{"compound": "amorphous SiO2 with 4.1 OH per nm²", "system": "band of the bend of OH bonded to Si (mixed with the Si-O stretch of OH bonded to Si; motion of the slab's own bonds; the 3rd highest in wavenumber of 3 such; 3 modes per cell), 1.5 nm² cell", "method": "HSE06-D3(BJ)", "remark": "such values missed their lab check in r2SCAN+rVV10; one small patch, and a learned potential made the glass; less sure, as it couples to atoms that were held", "harmonic freq. (intensity-weighted avg.) [cm-1]": 859}
{"compound": "the gas-phase oxidative addition Ru(cymene) + HF → RuH(cymene)F", "system": "cymene: p-cymene", "method": "transition-state theory with Eckart tunneling on PBE0-D3(BJ)//ωB97X-D3(BJ) (ωB97X-V for some structures)", "remark": "the same calculation in ωB97M-V missed its lab check on rates; needs a change of spin, so may be far slower; may be far slower at low pressure", "log10 of the high-pressure-limit rate constant (cm³ molecule⁻¹ s⁻¹) for the triplet pathway at 100 °C": -15.6, "log10 of the high-pressure-limit rate constant (cm³ molecule⁻¹ s⁻¹) for the triplet pathway at 200 °C": -15.0, "log10 of the high-pressure-limit rate constant (cm³ molecule⁻¹ s⁻¹) for the triplet pathway at 300 °C": -14.5, "log10 of the high-pressure-limit rate constant (cm³ molecule⁻¹ s⁻¹) for the triplet pathway at 400 °C": -14.2}
{"compound": "B-doped Au Σ5 (210)[001] symmetric tilt grain boundary (fcc)", "system": "0.76 nm² per solute atom", "method": "RPBE", "remark": "the same calculation in r2SCAN missed its lab check", "min E_seg vs. interstitial solute in bulk Au (E_seg < 0: segregation favored) [eV]": -0.54}
{"compound": "F-terminated amorphous HfO2 (6.7 F nm⁻²)", "system": "O atom (bonded to H and C, and to Hf of the surface; donating an H bond to F) of intact adsorbed iPrOH, adsorbed at a surface density of 0.84 × 10¹⁴ per cm²", "method": "HSE06 ΔSCF on r2SCAN+rVV10 geometries", "remark": "not checked against measurements; one small patch, and a learned potential made the glass; the surface is metastable, as it has a lower form; a bond of the surface opens", "ΔE_B(O 1s) relative to O bonded to H and C in the free 2-propanol molecule [eV]": 0.58}
{"compound": "O at an interstitial site in amorphous In-Ga-Zn oxide (In:Ga:Zn = 1:3:6 at. ratio)", "system": "site hosting a peroxide (O–O) dimer at q = 0, O neighbours Zn at 1.92, 1.95, 2.24 Å and O neighbours Zn at 1.98, 2.10 Å, n-type limit with E_F at the CBM, O chemical potential from ½O2", "method": "hybrid DFT (HSE06)", "remark": "a learned potential made the glass; not checked against measurements, and a related check on crystals missed; a single hole may be bound too weakly; one site in one model; includes a lasting rearrangement of the glass", "E_form, charge state -1 [eV]": -0.31}
{"compound": "adsorbate-free Ag(100)", "system": "recoil ejection of Ag from the surface, topmost Ag atom kicked along the outward surface normal, bonded by 8 Ag-Ag bonds, 1.33 nm² supercell, T = 0 K", "method": "r2SCAN molecular dynamics", "remark": "not checked against measurements", "estimated final outward KE of ejected Ag following a recoil of 3.781 eV [eV]": 0.11, "estimated final outward KE of ejected Ag following a recoil of 5.028 eV [eV]": 1.47}
{"compound": "H–Si(100)(2×1) with one Si–H bond per dimer atom", "system": "band of the Si-C stretch of CH bonded to two C and Si (mixed with the motion of the slab's own bonds; one mode per cell) at the reacting site after the step Si-H* + CoCp2 → Si-C5H5* + CoH(C5H5), in-plane cell area of 1.2 nm²", "method": "DFT-PBEsol", "remark": "the product may have lower forms; less sure, as it couples to atoms that were held", "vibrational frequency in the harmonic approximation [cm-1]": 443}
{"compound": "amorphous gallium zinc oxide with an atomic Ga:Zn ratio of 1:5", "system": "O atom (bonded to 1 Ga and 3 Zn at 1.88 to 2.08 Å) (the lower in coupling of 2 such), pristine structure from quench run 5", "method": "r2SCAN with semicore states", "remark": "such values missed their lab check; a learned potential made the glass", "¹⁷O quadrupolar coupling constant C_Q [MHz]": -2.42}
{"compound": "amorphous mixed oxide of indium, gallium and zinc in the atomic proportions 2:1:3", "system": "In atom (with a share of the trapped electrons; neighbours O at 2.09, 2.22, 2.26, 2.45 and 2.47 Å; nearest metal Zn at 2.65 Å; 5.4 Å from the defect) at an O vacancy holding one H (charge -1; as H on metal; the missing O was bonded to 1 Ga and 3 Zn; nearest metals Ga at 1.8 Å, Zn at 1.9 Å, Zn at 2.5 Å, Zn at 2.9 Å and Zn at 3.3 Å)", "method": "LAK on r2SCAN geometries", "remark": "such values missed their lab check, which had only other elements; a learned potential made the glass; it may ionize in a larger cell; metals trap two of the electrons, and in HSE06 such forms are almost never as stable as charge +1", "¹¹⁵In quadrupolar coupling constant C_Q [MHz]": -392, "η_Q": 0.84}
{"compound": "sixfold-coordinated site on GaF3(01-12)", "system": "reaction GaBr3* → Ga vacancy + GaBr3(g) at a top Ga atom (originally bonded to 6 F), surface area of 2.01 nm² per cell", "method": "ωB97M-V//r2SCAN+rVV10", "remark": "not checked against measurements; a state may be metastable", "E_des of the etch product [eV]": 2.44}
{"compound": "O2 interstitial in amorphous InGaZnO4 with a low mass density of 4.75 g cm⁻³", "method": "DFT (r2SCAN)", "remark": "a learned potential made the glass; not checked against measurements, and a related check on crystals missed", "standard deviation over sites beside voids of the effective correlation energy U [eV]": 0.24}
{"compound": "bare AlAs(110) surface", "system": "neutral Si atom on As's site, A = 1.36 nm² per surface cell", "method": "r2SCAN+rVV10", "remark": "includes a rearrangement of the surface", "average Si–host bond length for Si in the second atomic layer [angstrom]": 2.44}
{"compound": "the aqueous reaction HBr + Zn(OH)(TeH)(H2O)2 → ZnBr(OH)(H2O)2 + TeH2", "system": "undissociated molecules at 1 mol/L in pure water, no explicit solvent", "method": "ωB97M-V/C-PCM//B3LYP-D4", "remark": "checked against only a few measurements", "reaction Gibbs energy Δ_rG at 25 °C [kJ/mol]": -44.5}
{"compound": "amorphous In-Ga oxide (In:Ga = 1:2)", "system": "O atom (bonded to 2 In and 1 Ga at 1.81 to 2.35 Å), defect-free, quenched sample 7", "method": "LAK on r2SCAN geometries", "remark": "such values missed their lab check; a learned potential made the glass; the sign means little, as η is near 1", "¹⁷O quadrupolar coupling constant C_Q [MHz]": 4.39}
{"compound": "amorphous phase of TiSi2O6", "system": "reaction Si-O + H2O → Si-OH + H-O of one molecule with one Si-O bond, one 1.66 Å bond selected for a low-lying TS, attacked Si [4 O], leaving O [1 Si, 1 Ti], angle 142° to the bond, at the saddle point", "method": "r2SCAN+rVV10", "remark": "a learned potential made the glass; other bonds change too", "interatomic distance from the attacked Si center to the leaving-group O [angstrom]": 2.44, "d(Si–O) between the attacked atom and the O from the molecule [angstrom]": 1.72, "separation between the incoming molecule's O and the transferred H [angstrom]": 1.01, "internuclear distance r from the migrating H to the leaving-group O [angstrom]": 1.97}
{"compound": "ZrF3 adsorbed on Si-terminated ZrSi2(021) (axes c < a < b)", "method": "RPBE//rev-vdW-DF2", "remark": "the same calculation in rev-vdW-DF2 missed its lab check on binding energies", "Gibbs adsorption energy within the harmonic approximation at 200 °C and 10 Pa [eV]": -0.63, "Gibbs adsorption energy within the harmonic approximation at 300 °C and 10 Pa [eV]": -0.35, "Gibbs adsorption energy within the harmonic approximation at 400 °C and 10 Pa [eV]": -0.08}
{"compound": "aqueous conversion of [Zr(C3H6NO3)(OH)3(H2O)] (distorted octahedral, singlet, ligand bound by 1 amine N and 1 carboxyl O, protonated at alcohol O) to [Zr(C3H6NO3)(OH)3] (octahedral, singlet, ligand bound by 1 alcohol OH, 1 amine N and 1 carboxyl O, protonated at coordinated alcohol O)", "system": "balanced by liquid water; ligand, in any protonation state: L-serinate", "method": "LC-ωPBE-D3(BJ)/SMD//B3LYP-D4 with no outer waters", "remark": "not checked against measurements", "standard-state Gibbs free energy change (25 °C) [kJ/mol]": -5.5}
{"compound": "an N dangling bond (backed by two Si) with added H near the interface of Si3N4 on the polar faces of GaN", "system": "5.4 Å into the amorphous Si3N4 from interface 1, the Ga face, (0001), of GaN against Si3N4", "method": "HISS", "remark": "one site in one model; a lower structure may be missing; not checked against measurements", "reaction energy ΔE of passivation by atom exchange with H2 molecules, for a Fermi level in the middle of the GaN band gap (ΔE < 0 if exothermic) [eV]": -2.64}
{"compound": "Al(CH3)3Cl adsorbed on the (100) facet of NiAl with Al as the terminating layer", "method": "rev-vdW-DF2", "remark": "a bond is so stretched that an adsorbate may be little more than its pieces; some starts fell apart, so it may be short-lived", "q_ads (Bader) [e]": -1.21, "adsorbate-induced work function change, one adsorbate per 1.0 nm² [eV]": -0.23, "highest-frequency harmonic mode of the adsorbate [cm-1]": 3025}
{"compound": "RuCp2 adsorbate on the bare Ti(0001) surface", "system": "adsorbed without dissociation, 0.84/nm²", "method": "r2SCAN+rVV10", "remark": "this method missed its lab check; partly dissociated, with a bond stretched by over 18%; may include a change of the slab's magnetic state; the slab's magnetism is unchecked; the slab's magnetism is probably much exaggerated", "adsorption energy, negative when adsorption is favourable [eV]": -6.46}
{"compound": "β-Ga2O3", "space_group": "C2/m", "system": "S on O's site next to a vacancy of Ga, on the Ga site with 4 O neighbours at a mean 1.84 Å and the O site with 3 Ga neighbours at a mean 1.87 Å, net spin 1 μB at charge +2 and 0 μB at charge +1, in a metastable form at charge +1", "method": "HISS", "remark": "it has rearranged away from the named sites; one charge is never the lowest (negative U); the same atoms are lower as another defect; the host also self-traps holes; such values missed their lab check", "E_em for hole capture at q = +1 (vertical, if radiative) [eV]": 1.93}
{"compound": "a single C adatom on Ir(100)", "method": "r2SCAN+rVV10", "remark": "not checked against measurements", "E_ad, free-atom reference (negative for exothermic adsorption) [eV]": -7.951}
{"compound": "dissociative attachment process e + ReCl5 → Cl⁻ + ReCl4 in the gas phase", "method": "CCSD(T)//ωB97X-D3(BJ)", "remark": "not checked against measurements", "E_th (thermochemical, 0 K) [eV]": -0.91}
{"compound": "bond scission in (CH3)2NNH2* to give N(CH3)2* and NH2* on Rh(111) with a pre-existing CH2CHCH2 adlayer of density 3.0 nm⁻²", "system": "in-plane cell area 1.01 nm²", "method": "harmonic transition-state theory on r2SCAN+rVV10//rev-vdW-DF2", "remark": "the same calculation in rev-vdW-DF2 missed its lab check on clean surfaces' barriers; the slab's lower magnetic state isn't used; may be too fast, as any rise to the separated fragments isn't counted", "log10 of the forward rate constant in s⁻¹ at 200 °C": 9.1, "log10 of the forward rate constant in s⁻¹ at 300 °C": 9.9, "log10 of the forward rate constant in s⁻¹ at 400 °C": 10.5}